Simulation summary

zircon (ZrSiO4), boron dopant on an oxygen site by hybrid DFT (HSE06) -> d_min(B–O), q = +5 1.47 angstrom, magnitude of the B displacement from its lattice site for defect charge +5 1.87 angstrom, d_min(B–O), q = +3 1.47 angstrom, magnitude of the B displacement from its lattice site for defect charge +3 1.84 angstrom, d_min(B–O), q = +2 1.49 angstrom, magnitude of the B displacement from its lattice site for defect charge +2 1.49 angstrom
OH-containing amorphous SiO2 (OH/Si molar ratio 1/6, cell composition Si36O75H6), reaction Si-O + H2S → Si-SH + H-O of one molecule with one Si-O bond, one scissile bond of 1.61 Å selected for a low-lying transition state, with 4 O around the target Si and 2 Si around the leaving O, whose other bond is at 140° to it by r2SCAN on r2SCAN+rVV10 geometries (remark: barely checked against measurements; the glass is a bond-switching model; probably about 0.2 eV too low, to judge by coupled cluster on molecules; the highest of 2 saddles) -> transition state energy ETS (referenced to the free gas and pristine glass) 1.38 eV, activation energy Ea from the lowest-energy pre-reaction state at the bond 1.58 eV
amorphous InGaO_x (In/Ga = 1/1), In atom (bonded to 5 O; 3.39 Å from the defect) at an O vacancy holding one H (charge +1; as H on metal; the missing O was bonded to 2 In and 2 Ga; nearest metals Ga at 1.6 Å, In at 2.2 Å, In at 2.3 Å, Ga at 2.6 Å and Ga at 3.6 Å) by DFT (r2SCAN) (remark: such values missed their lab check, which had only other elements; a learned potential made the glass) -> ¹¹⁵In NQCC (C_Q) 347 MHz, asymmetry parameter η of the electric field gradient tensor 0.63
cubic Mo (space group Im-3m), F_Mo–H_i pair (with F off-center), periodic simulation cell of 108 sites by DFT (r2SCAN) (remark: not checked against measurements; may include binding to the vacancy beside F; the interaction reaches far, so further shells and periodic images may matter) -> Eb of the most stable configuration found (Eb > 0 for attraction) 0.987 eV
HfZrO4 (space group Pc), Mg on Hf's site next to Ti on Hf's site, an ordered alloy, in its lowest form at each charge by hybrid DFT (HSE06) (remark: not checked against measurements) -> P_min (q = 0), lowest principal value of the elastic dipole tensor Pij (P > 0 for expansion) -8.7 eV, second-largest principal component of the elastic dipole tensor for charge state 0 (positive if the defect expands the lattice) -3.3 eV, highest principal component of the elastic dipole tensor, P_max (charge state 0, positive for expansion of the host) 4.3 eV
(001) facet of monoclinic-phase ZrO2, fluorinated to 7.5 bridging F per nm², reacted SiMe3Cl (split into C3H9Si (on O) and Cl (on Zr)), surface concentration Γ = 0.93 nm⁻² by r2SCAN on r2SCAN+rVV10 geometries (remark: other products may be lower) -> adsorption-induced vacuum level shift ΔE_vac (relative to the surface without adsorbate) -0.24 eV
substitutional Re on the Ru site in amorphous Ru50Ti50, averaged over the different sites by PBEsol on r2SCAN geometries (remark: the same calculation in r2SCAN missed its lab check; a learned potential made the glass; sites were chosen for an easy hop of the host's atom) -> activation energy of the vacancy hop relative to that of Ru itself (difference in barriers minus vacancy binding) 0.02 eV
wurtzite AlN (space group P63mc), Sr on Al's site, charge +2, spin 3/2, about Cs symmetry, nucleus: Al with 4 N at 1.85 to 1.94 Å, 1.94 Å from the atom with the most spin, mean of 2 alike by hybrid DFT (HSE06) (remark: the ground state is unsure) -> ²⁷Al quadrupolar coupling constant 9.75 MHz, ηQ 0.51, spin density integrated over the atom's Voronoi cell -0.001 electrons, s-orbital spin population in the atom's PAW sphere -0.002 electrons, site-projected net spin of p character (PAW sphere) -0.005 electrons, Nd↑ − Nd↓ in the atom's PAW sphere 0.003 electrons
amorphous GaZnO_x (Ga/Zn = 2/1), O atom (neighbours Ga at 1.84 Å (which has 4 O), Ga at 1.88 Å (4 O), Ga at 1.92 Å (5 O); 1.85 Å from the defect) at an O vacancy (charge +2; the missing O was bonded to 2 Ga and 1 Zn; nearest metals Ga at 1.9 Å, Ga at 2.2 Å, Zn at 2.5 Å, Ga at 3.4 Å and Ga at 3.5 Å) by r2SCAN ΔSCF (remark: not checked against measurements; a learned potential made the glass; without the cell's charged background, about 0.2 eV higher per unit of positive charge) -> O 1s binding energy relative to the average for oxygen in the defect-free film 1.24 eV
near-interface oxygen vacancy in the a-Al2O3/SnO(001) stack, in a-Al2O3, 0.8 Å from interface 2, site bonded to 2 Al, EF at the SnO VBM, referenced to molecular O2 by HISS (remark: one site in one model; not checked against measurements) -> defect formation energy in charge state +1 6.33 eV, defect formation energy in charge state 0 6.09 eV
initially bare Si(100), with buckled dimers (p(2×2)), after adding 13.5 F per nm², one impact of a neutral 25 eV He atom, incident along the normal, on a line that passes 0.72 Å from F 1.0 Å above the top and 1.81 Å from Si 0.2 Å below the top, slab at 0 K, depths below the host's highest atom, negative above it by r2SCAN molecular dynamics (remark: one trajectory, not a mean) -> total kinetic energy of the slab atoms after 12.9 fs 2.06 eV, total kinetic energy of the slab atoms after 15.1 fs 2.45 eV, total kinetic energy of the slab atoms after 24 fs 4.92 eV, total kinetic energy of the slab atoms after 25.1 fs 6.79 eV, total kinetic energy of the slab atoms after 43.9 fs 8.64 eV, total kinetic energy of the slab atoms after 58.9 fs 8.08 eV
H-saturated 4H-SiC(0001) with single-bilayer steps, reaction AlCH3(g) + H* → AlH(CH3)* (insertion in a surface bond) at a surface C atom at a step's edge, surface cell area 2.62 nm² by transition-state theory on ωB97M-V//r2SCAN+rVV10 with a CCSD(T) cluster correction (remark: not checked against measurements; a barrierless path may exist) -> log10 r (r in s⁻¹ per free site), from the gas phase at 1 Torr and 1100 °C -1.6, log10 r (r in s⁻¹ per free site), from the gas phase at 1 Torr and 1350 °C -0.8, log10 r (r in s⁻¹ per free site), from the gas phase at 1 Torr and 1600 °C -0.1
α-cristobalite SiO2(101) with Si–H at a density of 4.9 nm⁻², recoil ejection of Si from the surface, individual trajectory of silicon recoiling perpendicularly outward from 2.36 Å below the slab's highest atom, initial kinetic energy 30.41 eV, 4 Si–O bonds to the surface, 0 K, 1.63 nm² cell by r2SCAN molecular dynamics -> increase in potential energy at t = 3.82 fs 4.31 eV, increase in potential energy at t = 8.07 fs 7.26 eV, increase in potential energy at t = 11.82 fs 9.15 eV, increase in potential energy at t = 16.7 fs 12.19 eV, increase in potential energy at t = 22.28 fs 15.04 eV, increase in potential energy at t = 28.88 fs 18.49 eV
an O vacancy in amorphous In2O3 (in cells of 150 atoms) by hybrid DFT (HSE06) (remark: a learned potential made the glass; not checked against measurements; the RPA puts such levels lower in energy; only 11 of 24 sites gave a value; leaves out sites that trap nothing; some of its traps are shallow in r2SCAN, and may ionise in a larger cell) -> σ[ε(+2/0)] over sites, both charges kept on one site 0.31 eV
gaseous SnCl4(SMe2), name: tetrachloro(dimethyl sulfide)tin by G0W0@ωB97X-D3(BJ)//ωB97X-D3(BJ) (remark: not checked against measurements) -> EB of occupied level 2 (numbered from the HOMO, degenerate levels grouped) 11.2 eV, EB of occupied level 3 (numbered from the HOMO, degenerate levels grouped) 11.5 eV, EB of occupied level 4 (numbered from the HOMO, degenerate levels grouped) 11.9 eV, EB of occupied level 5 (numbered from the HOMO, degenerate levels grouped) 12.1 eV, EB of occupied level 6 (numbered from the HOMO, degenerate levels grouped) 12.4 eV, EB of occupied level 7 (numbered from the HOMO, degenerate levels grouped) 13.6 eV
(001)-oriented GaAs with a clean c(4×4)α surface, reaction GaCl3(g) → GaCl2* + Cl* (dissociative adsorption; GaCl2 goes to the As atom and Cl to the Ga atom) at the two atoms of one dimer (bare Ga and bare As), for the centre dimer of a block in a cell of 1.28 nm² by r2SCAN+rVV10 -> change in activation energy on including ZPE, with the adsorbed state as the initial state -0.01 eV, ZPE correction to the apparent activation barrier, measured from the separated reactants 0.01 eV, zero-point vibrational energy (ZPVE) correction to the adsorption energy of the reactant before it reacts 0.02 eV, change in the product's energy relative to the separated reactants on including ZPE 0.01 eV
β-Ga2O3, sulfur-sulfur pair (S_O–S_O), charge +1, spin 1/2, on the O site with 3 Ga at a mean 1.91 Å and the O site with 3 Ga at a mean 1.91 Å, about Ci symmetry, nucleus: O with 4 Ga at 1.87 to 2.12 Å, 2.88 Å from the atom with the most spin, mean of 2 alike by hybrid DFT (HSE06) (remark: this charge is never the stable one) -> principal component of A(¹⁷O) with the smallest absolute value -7.43 MHz, ¹⁷O A-tensor eigenvalue of intermediate magnitude -7.72 MHz, largest-magnitude principal value of the ¹⁷O hyperfine tensor -15.4 MHz, A_iso^core(¹⁷O) 1.82 MHz
the aqueous cleavage of the Si-C bond of SiF3-CH2CH2SiH3 (a cluster model of SiC or SiCO) by HF2⁻, 3 further explicit waters, etchant at 1 mol/L, associative path by LC-ωPBE-D3(BJ)/SMD//B3LYP-D4 (remark: this method missed its lab check; B3LYP-D4 and ωB97M-V disagree, so the saddle may be misplaced) -> overall free-energy barrier ΔG‡ (25 °C, largest climb from the reactants or any earlier minimum) 116.1 kJ mol⁻¹, log10 of the per-bond transition state theory rate in s⁻¹ at 25 °C in 1 M etchant -7.5
V_O + N near the interface of amorphous HfO2 on single-layer WS2, depth in a-HfO2 = 1.1 Å, relative to interface 1 by HSE06+D3(BJ) (remark: one site in one model; this method missed its lab check) -> A_iso(14N) of the atom with the highest spin population, q = 0 23.7 MHz
gaseous CaI, name: calcium monoiodide by binary-encounter-Bethe (BEB) theory on G0W0 levels//ωB97X-D3(BJ) (remark: not checked against measurements) -> E(σ_max) for electron-impact ionization 40 eV
reaction Ru(Cp)* + H* → Ru* + CpH* on Al-terminated RuAl(100) by harmonic transition-state theory on rev-vdW-DF2 (remark: this method missed its lab check on barriers; the saddle is only one stage's, and another may be higher; DFT didn't follow the whole path; the saddle is mainly another motion than the bond's breaking) -> common logarithm of the rate constant of the forward reaction in s⁻¹ per site, at 200 °C and unit coverages -14.5, common logarithm of the rate constant of the forward reaction in s⁻¹ per site, at 300 °C and unit coverages -10.0, common logarithm of the rate constant of the forward reaction in s⁻¹ per site, at 400 °C and unit coverages -6.9, 300 °C reverse rate constant per site at unit coverages, log10(k/s⁻¹) 4.4
In-Ga-Zn oxide (amorphous, 1:3:2 metal atomic ratio), O atom (bonded to 2 Ga and 1 Zn; 3.03 Å from the defect) at an O vacancy holding one H (charge -1; as H on metal; the missing O was bonded to 2 Ga and 1 Zn; nearest metals Ga at 1.5 Å, Ga at 1.6 Å, Zn at 2.0 Å, Ga at 3.5 Å and Zn at 3.5 Å) by DFT (r2SCAN) (remark: not checked against measurements; a learned potential made the glass; metals trap two of the electrons, and in HSE06 such forms are almost never as stable as charge +1; without the cell's charged background, about 0.2 eV higher per unit of positive charge; with the core hole its sign may differ) -> initial-state ΔBE(O 1s) vs. the O mean in the defect-free film -0.06 eV, initial-state oxygen 1s core-electron binding energy minus that of the same atom without the defect -0.08 eV
bare RuO2(110), ordered monolayer of the sulfonic acid C4H10O3S (R-SO3H → RSO3* + H*, R = butyl, H* on a surface anion), 2.55 molecules per nm², 1 per cell by rev-vdW-DF2 (remark: this kind of calculation missed its lab check; r2SCAN+rVV10's magnetism here may be an artefact; such changes were mostly too negative; without spin, though the layer may be magnetic) -> work function shift relative to the uncoated surface -0.28 eV
otherwise Cl-saturated Ge(001)(2×1), reaction SbH3(g) → SbH2* + H* (dissociative adsorption) at the two atoms of one dimer (bare Ge and bare Ge), surface cell area 2.56 nm² by transition-state theory on HSE06-D3(BJ)//r2SCAN+rVV10 with a ωB97M-V cluster correction (remark: r2SCAN+rVV10 missed its lab check on barriers) -> log10 r (r in s⁻¹ per free site), from the gas phase at 1 Torr and 400 °C 4.0, log10 r (r in s⁻¹ per free site), from the gas phase at 1 Torr and 500 °C 3.7, log10[k(300 °C)/s⁻¹], starting from the adsorbed state 3.6, log10[k(400 °C)/s⁻¹], starting from the adsorbed state 5.0, log10[k(500 °C)/s⁻¹], starting from the adsorbed state 6.0
amorphous GaZnO_x (Ga/Zn = 1/2), O atom (bonded to 3 Zn; 3.40 Å from the defect) at an O vacancy (charge +2; the missing O was bonded to 2 Ga and 1 Zn; nearest metals Zn at 2.8 Å, Ga at 2.9 Å, Ga at 3.0 Å, Zn at 3.0 Å and Ga at 3.3 Å) by LAK on r2SCAN geometries (remark: such values missed their lab check; a learned potential made the glass; includes a lasting rearrangement of the glass) -> oxygen-17 quadrupolar coupling C_Q 3.64 MHz
the aqueous cleavage of the Al-O bond of Al(OH)2(H2O)-OAl(OH)2(H2O) (a cluster model of Al2O3) by acetic acid, 3 further explicit waters, etchant at 1 mol/L, a path on which the metal first binds the new group by ωB97M-V/C-PCM//B3LYP-D4 (remark: this method missed its lab check; includes the metal's uptake of water; the metal may hold too few waters; forms with a further bridge, which can be much lower, were left out) -> Gibbs energy change ΔG for forming the prereaction complex from the separated reactants at 25 °C -35.9 kJ mol⁻¹, Gibbs free energy change at 25 °C from the separated reactants to transition state 1 (Al-O bond-forming step) -10.7 kJ mol⁻¹, G_rel of the intermediate after coordination of a new non-water ligand to the metal and before bond cleavage (25 °C, reference: separated reactants) -55.4 kJ mol⁻¹, G_rel(TS2) at 25 °C (Al–O bond rupture, isolated reactants = 0) 2.5 kJ mol⁻¹, relative free energy of the product complex (PC) at 25 °C, with the sum of the isolated reactants set to zero -36.2 kJ mol⁻¹
rock-salt MgO, nitrogen-sodium pair (N_O–Na_Mg), charge +1, spin 1/2, about Cs symmetry, nucleus: Mg with 5 O at 1.92 to 2.17 Å and 1 N at 1.96 Å, 1.96 Å from the atom with the most spin by hybrid DFT (HSE06) (remark: this charge is never the stable one; the isotropic part lacks core polarization) -> ²⁵Mg isotropic hyperfine coupling constant 2.49 MHz, axial component b of the ²⁵Mg hyperfine tensor (A∥ = A_iso + 2b) -0.29 MHz
gaseous MgH(OEt), name: ethoxohydridomagnesium by binary-encounter-Bethe (BEB) theory on G0W0 levels//ωB97X-D3(BJ) (remark: not checked against measurements) -> k_ion (Maxwellian electrons, kBT = 2 eV) 3.5e-16 m³/s, k_ion (Maxwellian electrons, kBT = 3 eV) 2.8e-15 m³/s, k_ion (Maxwellian electrons, kBT = 5 eV) 1.7e-14 m³/s, k_ion (Maxwellian electrons, kBT = 10 eV) 8.5e-14 m³/s
gaseous MnCp(N2), name: (cyclopentadienyl)(dinitrogen)manganese by ωB97M-V//ωB97X-D3(BJ) (remark: not checked against measurements) -> adiabatic ionization energy (AIE) 5.65 eV
amorphous InGaO_x (In/Ga = 1/5), Ga atom (bonded to 4 O; 3.50 Å from the defect) at interstitial H (charge -1; as H on metal; nearest metals Ga at 1.5 Å, Ga at 2.7 Å, Ga at 2.9 Å, In at 3.2 Å and Ga at 3.3 Å) by HSE06 on r2SCAN geometries (remark: such values missed their lab check; a learned potential made the glass; usually not the lowest form at this charge; includes a lasting rearrangement of the glass) -> C_Q(⁷¹Ga) 22.8 MHz
charge-compensated Gd/Ge co-doped polar orthorhombic Hf0.5Zr0.5O2 (Pca2_1) with Gd on 6.25% and Ge on 3.12% of cation sites and vacancies on 1.56% of O sites, unstressed, one Zr15Hf14Gd2GeO63 special quasi-random structure, single-domain, long axis labelled 1, positive 3 along the polarization relative to the fluorite parent phase by DFT (LDA) (remark: not checked against measurements; functionals disagree widely) -> piezoelectric stress coefficient e33 -1.38 C/m2
the gas-phase ion-pair formation e⁻ + Zr(OMe)3(OSiMe3) → Zr(OMe)3⁺ + OSiMe3⁻ + e⁻ by r2SCAN-D4//ωB97X-D3(BJ) (remark: not checked against measurements) -> thermodynamic threshold energy at 0 K 8.55 eV